Computed values

[r2SCAN] amorphous In-Ga-Zn oxide (In:Ga:Zn = 1:3:6), O atom (bonded to 2 Ga and 1 Zn; 2.94 Å from the defect) at interstitial H (charge +1; as a hydroxyl; nearest metals Ga at 2.4 Å, Zn at 2.6 Å, Zn at 2.6 Å, Ga at 2.8 Å and Zn at 3.1 Å) (remark: not checked against measurements; a learned potential made the glass; without the cell's charged background, about 0.2 eV higher per unit of positive charge; with the core hole its sign may differ): O 1s binding energy shift in the initial-state approximation, relative to the O mean in the pristine film = 0.02 eV, O 1s BE shift (initial state only, same atom, defective minus pristine) = 0.16 eV
[r2SCAN] amorphous InZnO_x (In/Zn = 1/1), O atom (bonded to 1 In and 3 Zn; 3.02 Å from the defect) at an O vacancy (charge 0; the missing O was bonded to 1 In and 2 Zn; nearest metals Zn at 1.4 Å, Zn at 1.7 Å, In at 1.9 Å, Zn at 3.4 Å and Zn at 3.5 Å) (remark: not checked against measurements; a learned potential made the glass; with the core hole its sign may differ): O 1s binding energy shift in the initial-state approximation, relative to the O mean in the pristine film = -0.04 eV, O 1s BE shift (initial state only, same atom, defective minus pristine) = 0.15 eV
[r2SCAN] amorphous Ga-Zn oxide (Ga:Zn = 1:1), O atom (bonded to 2 Ga and 1 Zn; 3.10 Å from the defect) at an O vacancy (charge +2; the missing O was bonded to 2 Ga and 2 Zn; nearest metals Ga at 1.8 Å, Ga at 2.0 Å, Zn at 2.1 Å, Zn at 2.6 Å and Zn at 3.4 Å) (remark: not checked against measurements; a learned potential made the glass; without the cell's charged background, about 0.2 eV higher per unit of positive charge; with the core hole its sign may differ): O 1s binding energy shift in the initial-state approximation, relative to the O mean in the pristine film = 0.38 eV, O 1s BE shift (initial state only, same atom, defective minus pristine) = 0.24 eV
[r2SCAN] amorphous InZnO_x (In/Zn = 1/2), O atom (bonded to 1 In and 3 Zn; to 1 In and 2 Zn without the defect; 3.73 Å from the defect) at an O vacancy with two H 4.3 Å away (charge 0; as two H on metals; the missing O was bonded to 4 In; the metals nearest to the vacant site are In at 2.2 Å, In at 2.7 Å, In at 2.7 Å, In at 2.9 Å and Zn at 3.0 Å) (remark: not checked against measurements; a learned potential made the glass; includes a lasting rearrangement of the glass; with the core hole its sign may differ): O 1s binding energy shift in the initial-state approximation, relative to the O mean in the pristine film = 0.28 eV, O 1s BE shift (initial state only, same atom, defective minus pristine) = 0.23 eV
[r2SCAN] a-InGaZnO (In:Ga:Zn = 10:1:1), O atom (bonded to 2 In, 1 Ga and 1 Zn; 3.49 Å from the defect) at an O vacancy holding one H (charge +1; as H on metal; the missing O was bonded to 2 In and 1 Ga; nearest metals In at 1.8 Å, In at 2.2 Å, Ga at 2.8 Å, In at 3.2 Å and In at 3.6 Å) (remark: not checked against measurements; a learned potential made the glass; without the cell's charged background, about 0.2 eV higher per unit of positive charge; with the core hole its sign may differ): O 1s binding energy shift in the initial-state approximation, relative to the O mean in the pristine film = 0.70 eV, O 1s BE shift (initial state only, same atom, defective minus pristine) = 0.15 eV
[r2SCAN] a-InGaZnO (In:Ga:Zn = 2:1:3), O atom (bonded to 1 In, 1 Ga and 2 Zn; 2.88 Å from the defect) at an O vacancy (charge 0; the missing O was bonded to 1 In, 1 Ga and 1 Zn; nearest metals Ga at 1.7 Å, Zn at 1.7 Å, In at 2.2 Å, In at 3.0 Å and Zn at 3.3 Å) (remark: not checked against measurements; a learned potential made the glass; with the core hole its sign may differ): O 1s binding energy shift in the initial-state approximation, relative to the O mean in the pristine film = 0.55 eV, O 1s BE shift (initial state only, same atom, defective minus pristine) = 0.22 eV
[r2SCAN] a-InGaZnO (In:Ga:Zn = 2:1:2), O atom (bonded to 2 In, 1 Ga and 1 Zn; 2.84 Å from the defect) at an O vacancy holding two H (charge 0; as two H on metals; the missing O was bonded to 3 In and 1 Zn; nearest metals In at 2.0 Å, Zn at 2.1 Å, In at 2.2 Å, In at 2.3 Å and Zn at 3.6 Å) (remark: not checked against measurements; a learned potential made the glass; with the core hole its sign may differ): O 1s binding energy shift in the initial-state approximation, relative to the O mean in the pristine film = -0.50 eV, O 1s BE shift (initial state only, same atom, defective minus pristine) = -0.14 eV
[r2SCAN] amorphous InGaO_x (In/Ga = 1/5), O atom (bonded to 3 Ga; 2.99 Å from the defect) at an O vacancy (charge 0; the missing O was bonded to 3 Ga; nearest metals Ga at 1.4 Å, Ga at 1.6 Å, Ga at 2.8 Å, Ga at 3.2 Å and Ga at 3.4 Å) (remark: not checked against measurements; a learned potential made the glass; with the core hole its sign may differ): O 1s binding energy shift in the initial-state approximation, relative to the O mean in the pristine film = 0.43 eV, O 1s BE shift (initial state only, same atom, defective minus pristine) = 0.12 eV
[r2SCAN] amorphous In-Zn oxide (In:Zn = 2:1), O atom (neighbours Zn at 2.05 Å (which has 5 O), In at 2.07 Å (5 O), In at 2.20 Å (5 O), In at 2.38 Å (6 O); 3.78 Å from the defect) at an O vacancy (charge 0; the missing O was bonded to 3 In and 1 Zn; nearest metals Zn at 1.8 Å, In at 1.8 Å, In at 2.5 Å, In at 2.7 Å and Zn at 3.8 Å) (remark: not checked against measurements; a learned potential made the glass; with the core hole its sign may differ): O 1s binding energy shift in the initial-state approximation, relative to the O mean in the pristine film = 0.24 eV, O 1s BE shift (initial state only, same atom, defective minus pristine) = -0.48 eV
[r2SCAN] amorphous In-Ga-Zn oxide (In:Ga:Zn = 1:3:2), O atom (neighbours Ga at 1.85 Å (which has 4 O), Zn at 2.07 Å (5 O), In at 2.09 Å (5 O); 2.43 Å from the defect) at an O vacancy (charge +2; the missing O was bonded to 1 In and 2 Ga; nearest metals Ga at 2.4 Å, In at 2.5 Å, Ga at 2.5 Å, Zn at 2.9 Å and Zn at 3.3 Å) (remark: not checked against measurements; a learned potential made the glass; without the cell's charged background, about 0.2 eV higher per unit of positive charge; with the core hole its sign may differ): O 1s binding energy shift in the initial-state approximation, relative to the O mean in the pristine film = 0.15 eV, O 1s BE shift (initial state only, same atom, defective minus pristine) = -0.58 eV
[r2SCAN] amorphous form of Ga2O3, O atom (bonded to 4 Ga; to 3 Ga without the defect; 3.30 Å from the defect) at interstitial H (charge +1; as a hydroxyl; nearest metals Ga at 2.3 Å, Ga at 2.6 Å, Ga at 2.7 Å, Ga at 2.7 Å and Ga at 2.9 Å) (remark: not checked against measurements; a learned potential made the glass; without the cell's charged background, about 0.2 eV higher per unit of positive charge; with the core hole its sign may differ): O 1s binding energy shift in the initial-state approximation, relative to the O mean in the pristine film = 0.49 eV, O 1s BE shift (initial state only, same atom, defective minus pristine) = 0.43 eV
[r2SCAN] a-InGaZnO (In:Ga:Zn = 3:2:1), O atom (bonded to 2 In and 1 Ga; 3.00 Å from the defect) at an O vacancy (charge +2; the missing O was bonded to 4 In; nearest metals In at 2.3 Å, In at 2.5 Å, In at 2.6 Å, In at 2.9 Å and In at 3.2 Å) (remark: not checked against measurements; a learned potential made the glass; without the cell's charged background, about 0.2 eV higher per unit of positive charge; with the core hole its sign may differ): O 1s binding energy shift in the initial-state approximation, relative to the O mean in the pristine film = -0.26 eV, O 1s BE shift (initial state only, same atom, defective minus pristine) = 0.29 eV
[r2SCAN] amorphous In-Zn oxide (In:Zn = 5:1), O atom (bonded to 1 In and 3 Zn; 2.82 Å from the defect) at an O vacancy holding one H (charge +1; as H on metal; the missing O was bonded to 3 In; nearest metals In at 2.0 Å, In at 2.0 Å, In at 2.2 Å, Zn at 3.3 Å and In at 3.6 Å) (remark: not checked against measurements; a learned potential made the glass; without the cell's charged background, about 0.2 eV higher per unit of positive charge; with the core hole its sign may differ): O 1s binding energy shift in the initial-state approximation, relative to the O mean in the pristine film = 0.01 eV, O 1s BE shift (initial state only, same atom, defective minus pristine) = 0.20 eV
[r2SCAN] amorphous GaZnO_x (Ga/Zn = 1/2), O atom (bonded to 1 Ga and 3 Zn; 2.81 Å from the defect) at an O vacancy holding one H (charge +1; as H on metal; the missing O was bonded to 4 Zn; nearest metals Zn at 1.7 Å, Zn at 2.0 Å, Zn at 2.2 Å, Zn at 2.7 Å and Zn at 3.2 Å) (remark: not checked against measurements; a learned potential made the glass; without the cell's charged background, about 0.2 eV higher per unit of positive charge; with the core hole its sign may differ): O 1s binding energy shift in the initial-state approximation, relative to the O mean in the pristine film = 0.00 eV, O 1s BE shift (initial state only, same atom, defective minus pristine) = 0.03 eV
[r2SCAN] amorphous GaZnO_x (Ga/Zn = 2/1), O atom (bonded to 1 Ga and 2 Zn; 3.45 Å from the defect) at an O vacancy (charge 0; the missing O was bonded to 2 Ga and 1 Zn; nearest metals Ga at 1.5 Å, Ga at 1.7 Å, Zn at 2.6 Å, Zn at 3.2 Å and Ga at 3.6 Å) (remark: not checked against measurements; a learned potential made the glass; with the core hole its sign may differ): O 1s binding energy shift in the initial-state approximation, relative to the O mean in the pristine film = -0.69 eV, O 1s BE shift (initial state only, same atom, defective minus pristine) = 0.02 eV
[r2SCAN] amorphous InGaZnO4, O atom (bonded to 2 In and 1 Zn; 3.61 Å from the defect) at an O vacancy (charge +2; the missing O was bonded to 2 Ga and 1 Zn; nearest metals Zn at 2.1 Å, Ga at 2.4 Å, Zn at 2.9 Å, Ga at 2.9 Å and In at 3.1 Å) (remark: not checked against measurements; a learned potential made the glass; without the cell's charged background, about 0.2 eV higher per unit of positive charge; with the core hole its sign may differ): O 1s binding energy shift in the initial-state approximation, relative to the O mean in the pristine film = -0.41 eV, O 1s BE shift (initial state only, same atom, defective minus pristine) = 0.00 eV